Computed values

Task: estimate the rev-vdW-DF2 result for the (001) surface of Na2Tl2OBr2 (I4/mmm).
Answer: IP 5.48 eV

Q: What does r²SCAN+rVV10 give for the (110) surface of pre-perovskite PbTiO3 (I4/m)?
A: The IP is 5.31 eV.
In experiments on PbTiO3 (P4mm), the ionisation energy is 6.9 eV (valence band maximum relative to vacuum).

Task: estimate the r²SCAN+rVV10 result for the (0001) surface of CdSn2Cl6 (R-3m).
Answer: IP 6.93 eV

Q: What does r²SCAN+rVV10 give for the (001) surface of Rb2YbI2Cl2 (I4/mmm)?
A: The IP is 2.71 eV.

Task: estimate the DFT (r2SCAN) result for the (010) surface of ZnAlF5 (Immm).
Answer: IP 9.93 eV

Task: estimate the r²SCAN+rVV10 result for the (110) surface of CoAsS (Pmn2_1) (spin polarization neglected).
Answer: IP 5.19 eV

Task: estimate the r²SCAN+rVV10 result for the (0001) surface of Ba2TeI2 (P-3m1).
Answer: IP 6.53 eV

Task: estimate the r²SCAN+rVV10 result for the (01-12) surface of AcAlN2 (P3121).
Answer: IP 3.65 eV

Task: estimate the rev-vdW-DF2 result for the (001) surface of Ca4PbI4 (C2/m).
Answer: IP 3.23 eV

Q: What does r²SCAN+rVV10 give for the (101) surface of orthorhombic FeS2 (spin polarization neglected)?
A: The IP is 4.98 eV.

Task: estimate the r²SCAN+rVV10 result for the (010) surface of TaReO6 (Cm).
Answer: IP 7.73 eV

Q: What does DFT (r2SCAN) give for the (011) surface of K2SnO3 (Pnma)?
A: The IP is 3.67 eV.

Q: What does r²SCAN+rVV10 give for the (0001) surface of Cs2PbB6O12 (P-3)?
A: The IP is 5.63 eV.

Q: What does DFT (r2SCAN) give for the (100) surface of β-NbON?
A: The IP is 7.03 eV.

Q: What does r²SCAN+rVV10 give for the (101) surface of CsRb2BN2 (I4/mmm)?
A: The IP is 0.95 eV.

Q: What does r²SCAN+rVV10 give for the (0001) surface of LiYTe2 (P-3m1)?
A: The IP is 3.75 eV.

Q: What does r²SCAN+rVV10 give for the (010) surface of AcTaO4 (Cmc2_1)?
A: The IP is 6.57 eV.

Task: estimate the r²SCAN+rVV10 result for the (001) surface of RbIn3Br4 (P-1).
Answer: IP 5.05 eV

Task: estimate the r²SCAN+rVV10 result for the (11-1) surface of alpha-NaN3.
Answer: IP 5.50 eV

Q: What does r²SCAN+rVV10 give for the (001) surface of AuThN (P4/nmm)?
A: The IP is 5.03 eV.

Q: What does DFT (r2SCAN) give for the (110) surface of langbeinite (K2Mg2(SO4)3)?
A: The IP is 7.41 eV.

Task: estimate the r²SCAN+rVV10 result for the (0001) surface of Ag2ZrCl6 (P-31m).
Answer: IP 7.08 eV

Task: estimate the r²SCAN+rVV10 result for the (111) surface of Ca2RuH6 (Fm-3m).
Answer: IP 4.10 eV

Q: What does r²SCAN+rVV10 give for the (10-12) surface of AgScSe2 (P-3m1)?
A: The IP is 5.71 eV.